Simulation summary

formula & symmetry & case & functional & remark & result \\
\hline
reaction Mo(PhEt)2* → Mo(cyclo[C(CHCH3)CHCHCHCHCH])(PhEt)* + H* on Mo(110) precovered with 4.6 H per nm² & - & 1.75 nm² cell, PhEt: ethylbenzene & harmonic transition-state theory on RPBE//rev-vdW-DF2 & may be too fast, as any rise to the separated fragments isn't counted; the reactant is unbound in this method, so this means little & lg(k_fwd/s⁻¹) at 200 °C 11.0; lg(k_fwd/s⁻¹) at 300 °C 11.4; lg(k_fwd/s⁻¹) at 400 °C 11.7 \\
V3B4 & #71 & - & RPBE//rev-vdW-DF2 & not checked against measurements & harmonic formation enthalpy at 298 K -0.814 eV atom⁻¹ \\
(0001) face of beta-Si3N4 bearing 6.0 NH2 and 6.0 NH species per square nanometre & - & F atom (no bond to the surface; accepting 3 H bonds from N) of reacted ClF3 (split into ClF2 (with no bond to the surface) and F (on N)), surface coverage 0.67 nm⁻² & PBEsol ΔSCF on r2SCAN+rVV10 geometries & its lab check passed, but had no case like this; other products may be lower & F 1s BE (vs. E_vac of the adsorbate-free surface, one-point calibration to experiment) 687.68 eV \\
cubic BAs & F-43m & Cl on As's site & G₀W₀@r2SCAN + r2SCAN relaxation energies & not converged with the cell's size; not checked against measurements & trap level Et − Ev (2+/+) 0.49 eV \\
gas-phase reaction ZrCp2(OtBu)2 → ZrCp2(OH)(OtBu) + Me2C=CH2 & - & - & transition-state theory on ωB97M(2)//PBE0-D3(BJ) & not checked against measurements & log10 of the high-pressure-limit unimolecular rate constant k∞ in s⁻¹ at 200 °C -14.8; log10 of the high-pressure-limit unimolecular rate constant k∞ in s⁻¹ at 300 °C -9.9; log10 of the high-pressure-limit unimolecular rate constant k∞ in s⁻¹ at 400 °C -6.4 \\
RuF5(ad) + SiH3(ad) → RuF4(ad) + SiH3F(ad) on RuSi(110) (CsCl prototype, Ru/Si termination) & - & - & RPBE//rev-vdW-DF2 & this method puts whole depositions too far uphill & ΔE_rxn (species adsorbed separately) -0.92 eV \\
a-HfO2 with a surface OH coverage of 6.7 per nm² & - & (cyclopentadienyl)tris(dimethylamido)hafnium adsorbed on a full inhibitor layer of butylphosphonic acid (bound by BuPO3H2 + OH* → PC4H10O3* + H2O; 3.3 per nm²), less one molecule per cell,, supercell area of 1.19 nm² & r2SCAN+rVV10 & not checked against measurements; one patch of a glass that a learned potential made & non-dissociative adsorption energy (negative if bound) -1.22 eV \\
reaction Co(iPr-amd)2(g) + 2 SiH2Cl2(g) → CoSi2(s) + 2 CH3CCH(g) + 4 CH3CN(g) + C2H4(g) + 5 H2(g) + 4 HCl(g) & - & iPr-amd: N,N'-diisopropylacetamidinate & RPBE//rev-vdW-DF2 & this method missed its lab check, putting depositions too far uphill & ΔE_elec of reaction 9.47 eV; Gibbs free energy change at 200 °C for gaseous reactants and products each at 1 bar -1.43 eV; Gibbs free energy change at 300 °C for gaseous reactants and products each at 1 bar -3.34 eV; Gibbs free energy change at 400 °C for gaseous reactants and products each at 1 bar -5.25 eV \\
β-SiC & - & Ge-for-C substitution & DFT-HSE06 & - & ZPL of the conduction-band-to-defect transition (initial charge state +1) 1.79 eV; lattice relaxation energy for electron capture by the +1 charge state 0.37 eV; mean phonon energy ħω for electron capture at q = +1 85 meV; HR factor S, lower limit (e⁻ capture, charge state +1) 4.3; classical NMP barrier (e⁻ capture, initial charge state +1) 1.40 eV; peak emission energy Eem for electron capture at charge +1 (if radiative) 1.43 eV \\
hydroxylated anatase TiO2(001), with 4.7 terminal OH per nm² & - & S atom (bonded to H and C, and to Ti of the surface) of intact adsorbed EtSH, coverage 0.78 per nm² & r2SCAN+rVV10 & the real surface's full reconstruction is left out & length of the S–H bond 1.35 Å; length of the S–C bond 1.83 Å; S–Ti(surf) bond length 2.73 Å; height h above the top non-H atom of the adsorbate-free slab 1.0 Å \\
Sb-doped ZnO (P63mc, 1.39% of Zn sites substituted, 5.9×10²⁰ cm⁻³) & - & ordered neutral dopants, r2SCAN lattice parameters of the pristine host, site symmetry 3m, spin-orbit coupling neglected & TASK on r2SCAN geometries & the same calculation in HSE06 missed its lab check; another form is close in energy, and other methods may prefer it & height of the Fermi level above the valence band top 2.910 eV; increase in the optical absorption threshold energy 0.937 eV; optical effective mass of the conduction electrons 0.432 m_0; unscreened plasma frequency 1.37 eV \\
aqueous cleavage of the Si-O bond of Si(OH)2-O in the ring Si(OH)2O(Si(OH)2O)3 (a cluster model of SiO2) by acid hydrolysis with H3O⁺ & - & 3 additional explicit water molecules, 1 M etchant, associative mechanism & B3LYP-D4/C-PCM & this method missed its lab check; probably too high, as the hydronium must stay beside the bond & ΔG at 25 °C from the lower to the upper of the two points defining the ωB97M-V barrier 75.1 kJ mol⁻¹ \\
H_i in the interfacial region of SiO2 on Si(110) & - & 0.2 Å on the Si side of interface 1, coordinated by 1 Si at charge +1 and by 1 Si at charge -1 & DFT-HSE06 & one site in one model; its depth differs with its charge; this method missed its lab check & trap energy ET − EV for the +1/-1 transition, referenced to the Si valence band 1.01 eV; EC − Et (+1/-1, Si) 0.12 eV; thermodynamic charge-state transition energy (+1/-1) measured from the valence band top of amorphous SiO2 4.54 eV; energy from the +1/-1 transition level up to the amorphous SiO2 CBM 2.93 eV \\
HfZrO4 & Pc & Rh on Hf's site, polar orthorhombic phase, Hf and Zr in alternate (001) planes, charge -3 & DFT-r2SCAN & - & mean QTAIM charge q(O) of 2 atoms 2.0 Å from the centre of the defect -1.22 e; mean QTAIM charge q(O) of 2 atoms 2.1 Å from the centre of the defect -1.25 e; Bader charge of one Zr atom 2.7 Å from the defect center 2.58 e; Bader charge of one Zr atom 2.8 Å from the defect center 2.60 e; Bader charge of one O atom 2.9 Å from the defect center -1.27 e; Bader charge of one O atom 3.0 Å from the defect center -1.33 e \\
gas-phase abstraction MoH2Cp2 + H → MoHCp2 + H2 & - & - & r2SCAN-D4//ωB97X-D3(BJ) & the same calculation in ωB97M-V missed its lab check on transition metals' reaction enthalpies & reaction enthalpy ΔHr (298 K) -148.3 kJ mol⁻¹ \\
gas-phase reaction Si3H8 + NH3 → SiH2(SiH3)(NH2) + SiH4 & - & - & r2SCAN-D4//PBE0-D3(BJ) & not checked against measurements & ΔrH(298 K) -28.2 kJ mol⁻¹ \\
polar orthorhombic (Pca21) HfO2 with C on 6.25% of the cation sites & - & stress-free, one quasi-random Hf30C2O64 cell, single domain, axis 1 the long one and 3 along the polarization as counted from fluorite & DFT-HSE06 & not checked against measurements & 33 component of the piezoelectric stress tensor e -0.67 C m⁻²; 31 component of the piezoelectric stress tensor e -1.61 C m⁻²; 32 component of the piezoelectric stress tensor e -1.15 C m⁻²; 15 component of the piezoelectric stress tensor e -0.30 C m⁻²; 24 component of the piezoelectric stress tensor e 0.40 C m⁻² \\
α-cristobalite SiO2(101) with 4.9 single silanols per nm² & - & N atom (in C6H19GaN3; bonded to 2 C and Ga) of reacted Ga(NMe2)3 (turned into C6H19GaN3 (with H from the slab, on O)), coverage 0.61 per nm² & r2SCAN+rVV10 & other products may be lower & length of the N–C bond 1.44 Å; length of the N–Ga bond 1.83 Å; height h above the top non-H atom of the adsorbate-free slab 2.4 Å \\
wurtzite GaN & #186 & As-for-N substitution adjacent to a vacant N site, at the lowest point of the migration energy curve & DFT-r2SCAN & a rival form or path lies close; not checked against measurements & lowest principal elastic dipole moment at charge +1 and EF = Ev (positive sign: defect expands the lattice) 15.4 eV; second-largest principal value of the elastic dipole tensor Pij at q = +1 with the Fermi level at the valence band edge (positive sign for expansion) 21.0 eV; largest principal value of the elastic dipole tensor in charge state +1 with the Fermi level at the VBM (positive for lattice expansion) 22.2 eV \\
Au single atom on pristine 1T-phase HfSe2 monolayer, free-standing & - & at its adsorption site & r2SCAN+rVV10 & this method missed its lab check & atom-to-midplane distance of the sheet 1.83 Å \\
amorphous InGaZnO4 (a-InGaZnO4) & - & In atom (bonded to 6 O; 3.90 Å from the defect) at an O vacancy holding two H (charge 0; as two H on metals; the missing O was bonded to 1 Ga and 3 Zn; nearest metals Zn at 1.7 Å, Zn at 1.9 Å, Zn at 2.5 Å, Ga at 3.1 Å and In at 3.4 Å) & HSE06 on r2SCAN geometries & such values missed their lab check, which had only other elements; a learned potential made the glass & ¹¹⁵In nuclear quadrupole coupling constant (C_Q) 151 MHz \\
OsOF⁺ + O + 2e⁻ channel in electron ionization of gaseous OsO2F & - & - & r2SCAN-D4//ωB97X-D3(BJ) & not checked against measurements; a ground state's spin is unsure & thermochemical threshold Eth(0 K) 16.09 eV \\
a-InGaZnO (In:Ga:Zn = 2:1:2) & - & In atom (bonded to 6 O; to 5 O without the defect; 2.70 Å from the defect) at interstitial H (charge +1; as a hydroxyl; nearest metals Zn at 2.5 Å, Zn at 2.5 Å, Zn at 2.5 Å, In at 2.6 Å and In at 2.7 Å) & DFT-r2SCAN & not checked against measurements; a learned potential made the glass; the structure isn't a minimum in HSE06; without the cell's charged background, about 0.2 eV higher per unit of positive charge; with the core hole its sign may differ & initial-state contribution to the In 1s binding energy shift from the average over In atoms in the defect-free film 0.49 eV; initial-state chemical shift of the In 1s XPS binding energy from the same atom's defect-free value 0.14 eV \\
surface reaction CH3OH* + Cl* ⟶ CH3O* + HCl* on the W(110) slab & - & - & RPBE//rev-vdW-DF2 & - & activation energy relative to the separately adsorbed reactants 1.24 eV \\
β-Ga2O3 & #12 & vacant O site adjacent to the H interstitial, at the O site with 3 Ga neighbors (average distance 1.91 Å), spin moment 1 μB in the +2 charge state and 0 μB in the +1 charge state, with the +1 charge state in a metastable structure & HISS & one charge is never the lowest (negative U); the pair isn't bound at some charges; this method missed its lab check & trap level Et − Ev (2+/+) 2.95 eV; trap depth Ec − Et (2+/+) 2.44 eV \\
amorphous indium gallium oxide with an atomic In:Ga ratio of 3:1 & - & O atom (bonded to 3 In at 2.10 to 2.16 Å), quenched, defect-free, sample ID 1 & DFT-r2SCAN & such values missed their lab check; a learned potential made the glass & ¹⁷O C_Q 5.18 MHz; EFG asymmetry parameter η 0.43 \\
the gas-phase dissociation TaEtCl → TaEt + Cl & - & - & ωB97M-V//ωB97X-D3(BJ) & not checked against measurements; a ground state's spin is unsure & BDE at 0 K 5.19 eV \\
a Si dangling bond (backed by three C) with added O near the interface of SiO2 on the polar faces of 4H-SiC & - & 0.8 Å into the 4H-SiC from interface 1, the Si face, (0001), of 4H-SiC against SiO2 & DFT-r2SCAN & one site in one model; the site was built around H, so may be tight; a lower structure may be missing; the passivant also bonds to other atoms; the defect moves or rebonds away from this site; not checked against measurements & detachment energy of oxygen as a free atom, with the charge state staying at +1 3.63 eV; Eb(O) (free-atom reference, EF = EV of 4H-SiC, positive if bound) 3.63 eV \\
amorphous gallium zinc oxide with an atomic Ga:Zn ratio of 1:5 & - & O atom (bonded to 3 Zn; 3.15 Å from the defect) at interstitial H (charge -1; as a hydroxyl; nearest metals Ga at 2.4 Å, Zn at 2.5 Å, Zn at 2.5 Å, Zn at 2.6 Å and Zn at 3.0 Å) & DFT-r2SCAN & such values missed their lab check; a learned potential made the glass; it may ionize in a larger cell; metals trap two of the electrons, and in HSE06 such forms are almost never as stable as charge +1; includes a lasting rearrangement of the glass & ¹⁷O C_Q 4.25 MHz; EFG asymmetry parameter η 0.69 \\
non-crystalline MgSiO3 & - & reaction Mg-O + H2O → Mg-OH + H-O of one molecule with one Mg-O bond, at one 1.99 Å bond picked as typical, with the attacked Mg bonded to 5 O, and the leaving O to 1 Si and 2 Mg at angles of 121° and 145° to the bond, before the molecule comes & r2SCAN+rVV10 & a learned potential made the glass & net Bader charge of the magnesium atom under attack 1.71 e; Bader charge of the leaving oxygen -1.63 e \\
α-PbO2 phase of TiO2 with 2 Al substituting for Ti and 2 Cl for O per 8-formula-unit cell & - & most stable of the configurations tested, unstressed & DFT (LDA) & the same calculation in r2SCAN+rVV10 missed its lab check; the α-PbO2-type cell is partly reconstructed; these methods wrongly put other TiO2 phases below rutile; the α-PbO2-type cell's phonons weren't tested & energy with the rutile phase taken as zero -34.5 meV per formula unit \\
aqueous conversion of [BiF2(OH)(H2O)2] (distorted square pyramidal, singlet) to [BiF2(OH)(H2O)3] (octahedral, singlet) & - & water gained or lost referenced to the liquid & r2SCAN-D4/SMD//B3LYP-D4 with no outer waters & not checked against measurements & ΔG°(25 °C) 8.6 kJ mol⁻¹ \\